Simulation summary

- CoO(SO$_4$) (C2/c, No. 15): r²SCAN+U molecular-field ordering temperature 145 K, T$_{CW}$ -76 K, total magnon bandwidth W$_{mag}$ 33 meV, maximum magnon velocity 15 km/s